Simulation summary

r²SCAN with independent particles and HSE06's gap, at 589 nm predicts that CrVO4-type InPO4 (Cmcm) (gap: HSE06, wavelength: 589, thickness: 500) has a refractive index at 589 nm, if that lies below the direct gap of 1.72 and a birefringence at 589 nm, if that lies below the direct gap of 0.048.
r²SCAN with independent particles and HSE06's gap, at 589 nm gives K2ZnO2 (Ibam) (gap: HSE06, wavelength: 589, thickness: 500) a refractive index at 589 nm, if that lies below the direct gap of 1.77 and a birefringence at 589 nm, if that lies below the direct gap of 0.071.
r²SCAN with independent particles and G0W0's gap, at 589 nm predicts that Sr3Ca5Hf4O16 (C2) (gap: G0W0, wavelength: 589, thickness: 500) has a refractive index at 589 nm, if that lies below the direct gap of 1.82 and a birefringence at 589 nm, if that lies below the direct gap of 0.011.
r²SCAN with independent particles and HSE06's gap, at 589 nm gives MgB2H2F6 (P-3) (gap: HSE06, wavelength: 589, thickness: 500) a refractive index at 589 nm, if that lies below the direct gap of 1.35 and a birefringence at 589 nm, if that lies below the direct gap of 0.005.
r²SCAN with independent particles and HSE06's gap, at 589 nm predicts that Sr2AlNbO6 (Fm-3m) (gap: HSE06, wavelength: 589, thickness: 500) has a refractive index at 589 nm, if that lies below the direct gap of 2.09 and a birefringence at 589 nm, if that lies below the direct gap of 0.000.
r²SCAN with independent particles and HSE06's gap, at 589 nm predicts that NaLiMg2Cl6 (C2/m) (gap: HSE06, wavelength: 589, thickness: 500) has a refractive index at 589 nm, if that lies below the direct gap of 1.68 and a birefringence at 589 nm, if that lies below the direct gap of 0.015.
r²SCAN with independent particles and HSE06's gap, at 589 nm gives lithium yttrium tetrafluoride (LiYF4) (I41/a) (gap: HSE06, wavelength: 589, thickness: 500) a refractive index at 589 nm, if that lies below the direct gap of 1.49 and a birefringence at 589 nm, if that lies below the direct gap of 0.013.